DFT results

| Formula | System | Method | Net spin on the atom (in its Voronoi cell) [electrons] | Net s spin on the atom (in its PAW sphere) [electrons] | Net p spin on the atom (in its PAW sphere) [electrons] | Net d spin on the atom (in its PAW sphere) [electrons] |
|---|---|---|---|---|---|---|
| baddeleyite-type hafnia | Nb_{Hf}–V_{O}, charge +2, spin 1/2, on the O site with 3 Hf at a mean 2.08 Å, about C1 symmetry, nucleus: Hf with 6 O at 2.02 to 2.21 Å, 3.47 Å from the atom with the most spin | HSE06 | 0.105 | 0.001 | 0.003 | 0.046 |